First-principles data

According to r²SCAN+rVV10, RbK2Cu3P2 (R-3m) (+1.5% uniaxial strain parallel to [11-20]) has a V/N of 23 Å³/atom.
According to r2SCAN, ordered Ga0.625Al0.375As (R3m) (+0.5% uniaxial strain parallel to [11-20]) has an electron effective mass m* of 0.08 m₀.